First-principles data

rev-vdW-DF2 run on H2* dissociation to 2 H* on Mo(110) pre-covered with 7.1 F atoms/nm², 1.12 nm² of surface per periodic cell (remark: the saddle has no imaginary mode on a rigid slab; the saddle is mainly another motion than the bond's breaking) finished: H···H distance in the TS, breaking bond = 0.83 Å, Q_ads^TS (Bader, net) = -0.05 e, ZPE(TS) − ZPE(reactant state) = -0.01 eV